Simulation summary

Within AM05, CaAuBi (space group P6_3/mmc, #194) is found to have a theoretical band gap of 0.0 eV.
Within DFT (PBEsol), Mg8SeTe7 (space group Fmm2, #42) (biaxial ε_∥ = +1.5%, (100) plane) is found to have a theoretical band gap of 2.0 eV.
Ba2La2O5 (space group P4/mmm, #123) (lattice parameters set to Ba2Y2O5 values) was studied in DSH, where its theoretical band gap equals 4.1 eV.
CaTiF6 (space group Fm-3m, #225) (biaxial ε_∥ = -1%, (001) plane) was studied in HSE06 hybrid DFT, where its theoretical band gap equals 7.1 eV.
Within HSE06 hybrid DFT, Ti2RuNiBi2 (space group I-42d, #122) (lattice parameters set to Ti2RuNiSb2 values) is found to have a theoretical band gap of 0.7 eV.
Within HSE12, Sc4RhCo2Hg (space group R-3m, #166) (biaxial ε_∥ = -1.2%, (0001) plane) is found to have a theoretical band gap of 0.0 eV.
Within DFT-LDA, CoPtNi4Al8 (space group P2/m) is found to have a theoretical band gap of 0.0 eV.
Within HSE06 hybrid DFT, Hf2MnIr2NiAl2 (space group P-4m2, #115) (lattice parameters set to Ti2MnIr2NiAl2 values) is found to have a theoretical band gap of 0.0 eV.
Within HSE06 hybrid DFT, Mg4SnO5 (space group I4, #79) is found to have a theoretical band gap of 3.4 eV.
When Kr (solid) is measured, the band gap is 11.6 eV (between occupied and unoccupied single-particle bands). Within B3LYP, Kr (space group Fm-3m, #225) is found to have a theoretical band gap of 8.8 eV.
Experiment gives unstrained Bi2Se3 (tetradymite type, R-3m) a band gap of 0.28 eV. Within revM11, rhombohedral Bi2Se3 (+3% uniaxial deformation along [1-100]) is found to have a theoretical band gap of 5.2 eV.
Within HSE06 hybrid DFT, ScRuAl5 (space group P4/mmm) is found to have a theoretical band gap of 0.0 eV.
Within HSE06 hybrid DFT, CdZrSi2O7 (space group C2, #5) (uniaxial strain ∥ [100]: -4.5%, transverse dimensions constant) is found to have a theoretical band gap of 5.7 eV.
V2NbSe4Te2 (space group P-6m2) was studied in mBEEF, where its theoretical band gap equals 0.0 eV.
Within DFT (PBEsol), ZrTiSi2Se2 (space group P4mm, #99) is found to have a theoretical band gap of 0.0 eV.
Within OFR2, BaBiF6 (space group R-3m, #166) (under an applied pressure of 8 GPa) is found to have a theoretical band gap of 0.0 eV.
Cd2Pt6Si (space group C2/m, #12) was studied in HSE06 hybrid DFT, where its theoretical band gap equals 0.0 eV.
Ti2CoPt2CuAl2 (space group P-4m2, #115) (shear strain of +4.5% between the [001] and [100] directions) was studied in DFT-LDA (remark: not the ground state), where its theoretical band gap equals 0.0 eV.
NiAgSn2 (space group P2_1/m, #11) (lattice parameters set to NiCuSn2 values) was studied in r2SCAN meta-GGA, where its theoretical band gap equals 0.0 eV.
RhRu6Pt (space group P-6m2, #187) (lattice parameters set to RhCo6Pt values) was studied in HSE06 hybrid DFT, where its theoretical band gap equals 0.0 eV.
Within DD-r²SCANH, C6F4I2 (space group P2_1/c, #14) (biaxial ε_∥ = -1%, (001) plane) is found to have a theoretical band gap of 5.6 eV.
Ba2HgSbBi (space group Cmc2_1, #36) (biaxial ε_∥ = -1.5%, (001) plane) was studied in r2SCAN meta-GGA (remark: doubtful: the gap is so narrow that the bands may be crossed or inverted), where its theoretical band gap equals 0.1 eV.
TiLiAu (space group I4mm, #107) (lattice parameters set to TiPdAu values) was studied in mTASK, where its theoretical band gap equals 0.0 eV.
C16Co3CrNO14 (space group P2_1/m, #11) was studied in DD-RSH-CAM, where its theoretical band gap equals 5.0 eV.